compound; symmetry; system; method; remark; result
GaN; -; vacancy-As pair (v_N–As_N), M_tot = 0 μ_B at q = +1, M_tot = 1 μ_B at q = 0, metastable state at q = +1; DD-r2SCAN; such values missed their lab check; "energy released on relaxing charge state +1 from the equilibrium geometry of charge state 0 to its own 0.79 eV; Huang-Rhys parameter for charge state +1, from the relaxed geometry of charge state 0 29; effective vibrational quantum ħΩ at charge +1 along the generalized coordinate Q between charge states +1 and 0 23 meV; energy released on relaxing charge state 0 from the equilibrium geometry of charge state +1 to its own 0.77 eV; Huang-Rhys parameter for charge state 0, from the relaxed geometry of charge state +1 28; effective vibrational quantum ħΩ at charge 0 along the generalized coordinate Q between charge states +1 and 0 24 meV"
hydroxylated monoclinic HfO2(001), with 7.6 bridging OH per nm², after adding 7.6 HF per nm²; -; one impact of a neutral 25 eV Ar atom, incident along the normal, aimed at a point 0.1 Å from the highest Hf atom, on a line that passes 0.70 Å from F at the top and 1.99 Å from H at the top, slab at 0 K, depths below the host's highest atom, negative above it; r2SCAN molecular dynamics; "the total energy wasn't well conserved; one trajectory, not a mean"; "total kinetic energy of the slab atoms after 1.2 fs 0.00 eV; total kinetic energy of the slab atoms after 7.1 fs 0.00 eV; total kinetic energy of the slab atoms after 13 fs 0.07 eV; total kinetic energy of the slab atoms after 20.4 fs 3.78 eV; total kinetic energy of the slab atoms after 29.8 fs 11.01 eV; total kinetic energy of the slab atoms after 49.4 fs 8.10 eV"
(110) surface of RuAl with 1.0 terrace F per nm²; -; etch step *RuF2 + *F → RuF3(g) (the Ru is an adatom, and takes F from the terrace), surface unit cell of 1.00 nm²; r2SCAN+rVV10; r2SCAN+rVV10's magnetism here may be an artefact; "r(Ru-F) at the TS, bond formed 2.41 Å; r(Al-F) at the TS, bond broken 2.60 Å; r(Ru-F) at the TS, bond broken 4.17 Å; lower bound on the imaginary frequency of the transition state 165 cm^-1"
bixbyite In2O3; Ia-3; Br atom occupying an O lattice site (Br_O), net spin moment: 1 μB for charge +2, 0 μB for charge +1; HSE06; "from an extrapolated curve; such barriers missed their lab check, and real ones can be far lower"; non-radiative electron-capture barrier by Marcus theory, starting from charge state +2 0.28 eV
interstitial O near the SiO2/4H-SiC interfaces on both polar faces; -; Si-face 4H-SiC(0001)/SiO2 interface 1, 7.2 Å on the 4H-SiC side, 1 C + 2 Si coordination for charge +2, 4 Si coordination for charge -2; HSE06; "one site in one model; a metastable level; this method missed its lab check"; "E_vert(-1 → -2) − EV in 4H-SiC 1.91 eV; relaxation energy after the vertical transition from charge -1 to -2 1.01 eV; ΔQ = (Σ mi ΔR_i²)^½ between charge states -1 and -2 1.8 amu^½ Å"
monoclinic (P21/c) ZrO2 with Al on 3.12% of the cation sites and Cl on 1.56% of the anion sites; -; stress-free, one quasi-random Zr31AlO63Cl cell; HSE06 on r2SCAN+rVV10 geometries; not checked against measurements; ΔE vs. Pca2_1 -59.4 meV per formula unit
cubic diamond (C); -; S-N pair (S_C–N_C), energetically preferred configuration in each charge state; HSE06; -; "ε(+2/+1) − E_VBM at ΔV/V = -1.5% (hydrostatic) 0.616 eV; ε(+2/+1) − E_VBM at ΔV/V = +1.5% (hydrostatic) 0.571 eV; Ev-referenced +2/+1 charge-state transition energy at -2% biaxial strain in the (001) plane, most favourable orientation 0.489 eV; Ev-referenced +2/+1 charge-state transition energy at +2% biaxial strain in the (001) plane, most favourable orientation 0.272 eV; ε(+2/+1) − E_VBM for the lowest-energy orientation under [110] uniaxial stress at -1% strain 0.507 eV; ε(+2/+1) − E_VBM for the lowest-energy orientation under [110] uniaxial stress at +1% strain 0.465 eV"
HfSSe/GaSe van der Waals bilayer in AbbA BaC stacking, upper HfSSe layer with S facing GaSe, Se facing vacuum and Hf in between; -; stacking notation starts at the bottom, capitals mark anions, common in-plane lattice imposed on the layers; rev-vdW-DF2; not checked against measurements; "dipole potential step (upper vacuum relative to lower vacuum) -74.0 mV; interlayer shear mode (SM) frequency for rigid layers 11.0 cm^-1; wavenumber of the rigid-layer breathing mode 26.5 cm^-1"